Simulation summary

At the DFT (PBE) level, aluminium antimonate (AlSbO₄) in #152 (pressurized to 1.5 GPa) shows a CBM effective mass of 0.48 m0. According to r2SCAN meta-GGA, Au3 Ni3 Sn2 in #6 (remark: doubtful: it includes the strain energy of another functional's geometry) has an E_form of 0.00 eV/atom. According to SCAN, ferroelectric LiNbO3 in R3c (-0.75% biaxial strain in the (0001) plane) has a harmonic mean of the directional hole effective masses of 1.859 m0. According to DFT (PBEsol), Cd3ZnS4 in P-43m (-0.5% biaxial strain in the (001) plane) has a min. optical phonon freq. at Γ (imag. as negative) of 52.80 cm-1. According to HSE06+D3(BJ), Al2 N1 P1 in #156 (under biaxial strain of +0.75% in the (0001) plane) has a calculated VBM–CBM gap of 0.29 eV. At the DFT (PBE) level, C1 Mo2 N4 Nb3 in #38 (under biaxial strain of -1.5% in the (001) plane) shows a lattice parameter a of 2.812 angstrom, a b lattice parameter of 2.895 angstrom, a unit-cell edge length c of 25.63 angstrom, a calculated density of 8.574 g/cm³, an average nearest-neighbor distance of 2.190 angstrom and a smallest first-neighbour distance of molybdenum of 2.179 angstrom. At the DFT (PBEsol) level, hcp elemental magnesium in #194 (under biaxial strain of -1.6% in the (11-20) plane) shows an out-of-plane strain ε_⊥ for the (11-20) orientation of 0.915 %. At the PET-MAD-S 1.6 (machine-learned potential) level, Ag1 B2 Cu1 H8 in #156 shows an E_form of 0.18 eV/atom. At the DFT (PBEsol) level, W3GePb5 in Fmm2 (remark: doubtful: it includes the strain energy of another functional's geometry) shows an E_form of 0.82 eV/atom. According to DFT (PBE), Al2 Ni1 Ru1 in #123 (under biaxial strain of -0.8% in the (001) plane) (remark: without LO-TO splitting) has a highest Γ-point phonon frequency of 369 cm-1. At the PET-OMat-S (machine-learned potential) level, C3 Nb2 W2 in #139 shows an arithmetic mean of the Voigt and Reuss shear moduli of 158.8 GPa, a Young's modulus (Voigt–Reuss–Hill average) of 401.9 GPa, a stiffness matrix element C11 of 596.3 GPa, a stiffness matrix element C12 of 150.4 GPa, a stiffness matrix element C13 of 128.1 GPa and a stiffness matrix element C33 of 566.0 GPa. According to r2SCAN meta-GGA, VCuCl2F in C2/m (at 1.5 GPa) has a magnetic moment per atom of 0.00 μB/atom.